{"compound": "triclinic MoSSe3Te2W2", "space_group": "P1", "system": "Cm site ordering, fraction of unlike pairs = 42%", "method": "HSE06+D3", "calculated band gap [eV]": 1.33}
{"compound": "tetragonal Al5CoNi4", "space_group": "P4/mmm", "method": "HSE06", "bulk modulus [GPa]": 177}
{"compound": "orthorhombic BiTa2Ti", "space_group": "Cmcm", "method": "PBEsol", "density [g/cm³]": 13.27, "mean distance to the nearest neighbour [Å]": 2.831, "lattice constant a [Å]": 3.531, "lattice constant b [Å]": 19.23, "lattice constant c [Å]": 4.561, "mean distance from the Ta site to its 12 nearest neighbours [Å]": 2.981}
{"compound": "rhombohedral NiPd3Sb6Sn2", "space_group": "R-3", "system": "+1.5% equibiaxial strain in (10-10), other strain components zero", "method": "r²SCAN", "density of states within about 0.4 eV of the Fermi level [states/eV per atom]": 0.415, "energy relative to the unstrained cell [meV/atom]": 5.974, "mean in-plane stress, positive in tension [GPa]": 2.750}
{"compound": "HfPdCu", "space_group": "I4mm", "method": "PBEsol", "volume [Å³ per atom]": 15.6}
{"compound": "hexagonal Co4FeNi", "space_group": "P6/mmm", "method": "r²SCAN", "formation energy [eV per atom]": 0.03}
{"compound": "monoclinic AuBr2ClK2Rb2", "space_group": "P2/m", "method": "DD-RSH-CAM", "calculated smallest direct gap [eV]": 4.994}
{"compound": "orthorhombic Pd2Sc7Te2", "space_group": "Imm2", "method": "PBEsol", "density [g/cm³]": 5.431, "mean distance to the nearest neighbour [Å]": 2.752, "lattice constant a [Å]": 3.717, "lattice constant b [Å]": 14.44, "lattice constant c [Å]": 8.918, "mean distance from the Pd site to its 7 nearest neighbours [Å]": 2.738}
{"compound": "LaPb", "space_group": "Pm-3m", "system": "on the lattice of LaIn", "method": "PBEsol", "density of states within about 0.2 eV of the Fermi level [states/eV per atom]": 1.402, "mean Fermi velocity [10⁵ m/s]": 3.942, "elastic constant C11 [GPa]": 5.62, "elastic constant C12 [GPa]": 93.49, "elastic constant C44 [GPa]": -0.09}
{"compound": "monoclinic NaSe4Ti", "space_group": "P21/c", "system": "+1% isotropic strain within the (010) plane", "method": "r²SCAN+D3(BJ)", "energy relative to the unstrained cell [meV/atom]": 0.925, "mean in-plane stress, positive in tension [GPa]": 0.623}
{"compound": "monoclinic Au3Cu3Pt2", "space_group": "P2/m", "system": "P2/m site ordering, fraction of unlike pairs = 53%", "method": "PBEsol", "remark": "doubtful: two programs disagree under PBEsol", "refractive index at 193 nm": 1.433}
{"compound": "La2Ru2CPb2", "space_group": "C2/m", "method": "HSE06", "density of states within about 0.2 eV of the Fermi level [states/eV per atom]": 0.392}
{"compound": "trigonal ordered Hg0.25Zn0.75S", "space_group": "P3m1", "system": "-1% isotropic strain within the (0001) plane", "method": "evGW0@r²SCAN", "calculated smallest direct gap [eV]": 2.006}
{"compound": "Ti2SnPtS8", "space_group": "P3m1", "system": "-1.6% biaxial strain in the (0001) plane", "method": "r²SCAN+rVV10", "energy relative to the unstrained cell [meV/atom]": 6.544, "mean in-plane stress, positive in tension [GPa]": -3.150}
{"compound": "monoclinic FeGaRu", "space_group": "Cm", "method": "PBEsol", "remark": "not the ground state", "formation energy [eV per atom]": -0.11}
{"compound": "rhombohedral ordered Sn0.5Ge1.5Pb3", "space_group": "R3m", "method": "vdW-DF3-opt2", "density of states within about 0.2 eV of the Fermi level [states/eV per atom]": 0.258}
{"compound": "tetragonal zircon bismuth vanadium tetraoxide", "space_group": "I41/amd", "system": "-1.2% isotropic strain within the (001) plane", "method": "AM05", "calculated smallest direct gap [eV]": 2.462}
{"compound": "InGa3P2As2", "space_group": "Cm", "method": "HSE06@PBE", "calculated band gap [eV]": 1.43}
{"compound": "ZrVS3Se", "space_group": "Pm", "system": "-1.5% uniaxial strain along [010]", "method": "r²SCAN+rVV10", "density of states within about 0.2 eV of the Fermi level [states/eV per atom]": 0.334, "spin polarisation near the Fermi level [%]": 79.44, "largest spin moment on one atom [μB]": 1.317}
{"compound": "monoclinic BC3Co8", "space_group": "C2/m", "system": "ferromagnetic (010) planes stacked antiferromagnetically", "method": "HSE06", "remark": "doubtful", "magnetic moment [μB per atom]": 0.05}
{"compound": "orthorhombic Fe5Ru4Si3", "space_group": "Imm2", "method": "LDA", "calculated band gap [eV]": 0.00}
{"compound": "trigonal ordered Cd2SnSe0.5Te2.5", "space_group": "P3m1", "method": "PBEsol", "density [g/cm³]": 7.092, "mean distance to the nearest neighbour [Å]": 2.979, "lattice constant a [Å]": 4.277, "lattice constant c [Å]": 20.76, "mean distance from the Cd site to its 6 nearest neighbours [Å]": 2.990}
{"compound": "rhombohedral F6SnSr", "space_group": "R-3m", "method": "r²SCAN", "remark": "without LO-TO splitting", "highest zone-center phonon [cm⁻¹]": 601}
{"compound": "TaW2S2Se4", "space_group": "P3m1", "system": "at 2 GPa", "method": "rVV10", "volume [Å³ per atom]": 20.6}
{"compound": "monoclinic H10N2Si5Te2", "space_group": "C2/c", "system": "under 6 GPa", "method": "rVV10", "volume [Å³ per atom]": 12.1}
{"compound": "cubic zinc monoselenide", "space_group": "Fm-3m", "method": "r²SCAN", "formation energy [eV per atom]": -0.53, "experiment": "ZnSe (F-43m): formation enthalpy = -163 kJ/mol (298 K)"}
{"compound": "Fe4CoRh", "space_group": "F-43m", "method": "HSE06", "remark": "without LO-TO splitting", "highest zone-center phonon [cm⁻¹]": 463}
{"compound": "SrNiSb2O6", "space_group": "R3", "method": "r²SCANh", "calculated band gap [eV]": 3.46}
{"compound": "scheelite-type strontium molybdate(VI)", "method": "HSE06", "calculated band gap [eV]": 5.23}
{"compound": "tetragonal Fe2MgMnN", "space_group": "P4/mmm", "system": "+1% isotropic strain within the (001) plane", "method": "MACE-MPA-0 (machine-learned potential)", "volume [Å³ per atom]": 11.7}
{"compound": "orthorhombic CoCsS2", "space_group": "Immm", "method": "PET-OMat-S (machine-learned potential)", "remark": "doubtful: it relaxed to a cell whose proportions differ from the given one's by over 8%", "bulk modulus [GPa]": 18}
{"compound": "triclinic ordered LuTa0.5Nb0.5O4", "space_group": "P-1", "method": "r²SCAN", "electron effective mass [electron masses]": 4.66}